ScMg$_{17}$Ge$_9$ in #119 by r2SCAN meta-GGA => mass per unit volume 3.17 g/cc, decomposition energy ΔE$_d$ (compound minus competing phases) 23 meV/atom, cohesive energy of the solid 2.88 eV atom⁻¹, DOS at the Fermi level 0.19 per eV per atom
Li$_2$FeO$_3$ in #12 by r²SCAN+U => mass per unit volume 3.84 g/cc, decomposition energy ΔE$_d$ (compound minus competing phases) 8 meV/atom
CsGdF$_4$ in #63 by r2SCAN meta-GGA => mass per unit volume 4.37 g/cc, decomposition energy ΔE$_d$ (compound minus competing phases) 71 meV/atom, cohesive energy of the solid 5.24 eV atom⁻¹
Ti(CN$_2$)$_2$ in #60 by r²SCAN+rVV10 => mass per unit volume 2.27 g/cc, decomposition energy ΔE$_d$ (compound minus competing phases) 155 meV/atom, cohesive energy of the solid 6.10 eV atom⁻¹
Ca$_4$Th$_3$Sn$_2$As$_8$ in #166 by r²SCAN+rVV10 => mass per unit volume 6.17 g/cc, decomposition energy ΔE$_d$ (compound minus competing phases) 0 meV/atom, cohesive energy of the solid 4.80 eV atom⁻¹, DOS at the Fermi level 0.09 per eV per atom
La$_7$AgCu$_{16}$O$_{32}$ in #3 by r²SCAN+U => mass per unit volume 6.48 g/cc, decomposition energy ΔE$_d$ (compound minus competing phases) 20 meV/atom, DOS at the Fermi level 0.09 per eV per atom
HfW$_7$N$_{12}$ in #162 by r2SCAN meta-GGA => mass per unit volume 12.05 g/cc, decomposition energy ΔE$_d$ (compound minus competing phases) 24 meV/atom, cohesive energy of the solid 6.69 eV atom⁻¹, DOS at the Fermi level 0.15 per eV per atom
Co3B in I4/mcm by r2SCAN meta-GGA => mass per unit volume 8.32 g/cc, decomposition energy ΔE$_d$ (compound minus competing phases) 77 meV/atom, cohesive energy of the solid 5.16 eV atom⁻¹, DOS at the Fermi level 0.84 per eV per atom; vs expt.: Co3B (orthorhombic, Pnma): density 8.13 g/cm³
ordered Mg$_{0.125}$Zn$_{0.875}$O in #8 by HSE06 hybrid DFT => mass per unit volume 5.31 g/cc, decomposition energy ΔE$_d$ (compound minus competing phases) 9 meV/atom
ordered Sn$_{0.5}$Si$_{0.5}$Se$_2$ in #82 by r²SCAN+rVV10 => mass per unit volume 4.52 g/cc, decomposition energy ΔE$_d$ (compound minus competing phases) 22 meV/atom, cohesive energy of the solid 3.62 eV atom⁻¹
V8B8H in Pm, no spin by r2SCAN meta-GGA => mass per unit volume 5.64 g/cc, cohesive energy of the solid 6.07 eV atom⁻¹, DOS at the Fermi level 0.289 per eV per atom
LaGeSe$_4$ in #11 by r²SCAN+D4 => mass per unit volume 5.92 g/cc, DOS at the Fermi level 0.249 per eV per atom